[rigid-ion Morse (force field)] SnSiO₄ (110) surface (space group I4₁/amd), film 9.3 angstroms in thickness: surface energy per unit area = 2.13 J m-2
[rigid-ion Morse (force field)] TiO₂-B (100) surface, film 17.6 angstroms in thickness: surface energy per unit area = 1.31 J m-2 [expt.: TiO2 (rutile, P42/mnm): mean surface energy 2.2 J/m² (calorimetry)]